Simulation summary

According to PET-OMat-S (machine-learned potential), PtGe2SeTe2 in Imm2 has an arithmetic mean of the Voigt and Reuss shear moduli of 17.64 GPa, a Young's modulus E in the Hill approximation of 46.19 GPa, a Voigt-Reuss-Hill Poisson ratio ν_VRH of 0.309, a polycrystalline longitudinal elastic wave velocity v_l of 2.988 km/s, an aggregate shear-wave velocity V_S of 1.571 km/s and a Debye characteristic temperature from elastic data of 176.3 K.